[r²SCAN] Be2CoO3 [Cmc21]: density = 4.22 g/cm³, energy above competing phases = 63 meV/atom, cohesive energy = 5.79 eV/atom
[r2SCAN+rVV10] rhombohedral C₈O₂Ta₉ [No. 166]: density = 13.63 g/cm³, energy above competing phases = 54 meV/atom, cohesive energy = 8.52 eV/atom, states at Fermi level = 0.28 per eV per atom
[r2SCAN+rVV10] tetragonal BaBe₄CaN₄ [No. 125]: density = 3.80 g/cm³, energy above competing phases = -3 meV/atom, cohesive energy = 5.18 eV/atom
[r²SCAN] Ni3Sn-type Al₃Gd: shear modulus = 46.8 GPa, Young's modulus = 115 GPa